Calculated properties

At the r2SCAN+rVV10 level, BaPbO2 in C2/c shows a mass density of 8.00 g/cm³ and an E_coh of 4.85 eV per atom. According to r2SCAN+rVV10, pekovite (SrSi2B2O8) has a mass density of 3.43 g/cm³, an energy relative to competing phases of -14 meV/atom and an E_coh of 6.66 eV per atom. According to r2SCAN meta-GGA, half-Heusler SnAuY has a mass density of 8.95 g/cm³, an energy relative to competing phases of -176 meV/atom and an E_coh of 4.56 eV per atom. According to r2SCAN meta-GGA, IrTcZr2 in Fm-3m, no. 225 has a mass density of 11.14 g/cm³, an energy relative to competing phases of -65 meV/atom, an E_coh of 6.99 eV per atom and an electronic density of states at the Fermi level N(EF) of 0.22 per eV per atom. At the DFT (PBEsol) level, Hg3RhTm4 in P4/mmm, no. 123 shows a mass density of 12.94 g/cm³ and an electronic density of states at the Fermi level N(EF) of 0.51 per eV per atom. At the r2SCAN meta-GGA level, PbGa3Zn2Ba5 in P-6m2, no. 187 shows a mass density of 5.84 g/cm³, an energy relative to competing phases of 13 meV/atom, an E_coh of 2.73 eV per atom and an electronic density of states at the Fermi level N(EF) of 0.17 per eV per atom. At the r2SCAN meta-GGA level, cubic strontium zirconate shows a mass density of 5.29 g/cm³ and an energy relative to competing phases of 40 meV/atom. When it is measured, the density is 5.48 g/cm³ (cubic perovskite, pycnometry). According to r2SCAN meta-GGA, Ti2BN in Cmcm, no. 63 has a mass density of 4.96 g/cm³, an energy relative to competing phases of 18 meV/atom, an E_coh of 6.52 eV per atom and an electronic density of states at the Fermi level N(EF) of 0.35 per eV per atom. At the r2SCAN meta-GGA level, RbErO2 in R-3m shows a mass density of 7.12 g/cm³ and an energy relative to competing phases of -108 meV/atom. At the r2SCAN+rVV10 level, AlNaBrCl3 in Cm, no. 8 shows a mass density of 2.43 g/cm³, an energy relative to competing phases of 26 meV/atom and an E_coh of 3.54 eV per atom. At the r2SCAN meta-GGA level, MoTa3C4 in Pm-3m, no. 221 shows a mass density of 13.04 g/cm³, an energy relative to competing phases of 85 meV/atom, an E_coh of 7.96 eV per atom and an electronic density of states at the Fermi level N(EF) of 0.40 per eV per atom. At the rev-vdW-DF2 level, Hg5O2 in P-1, no. 2 shows a mass density of 12.00 g/cm³ and an electronic density of states at the Fermi level N(EF) of 0.13 per eV per atom.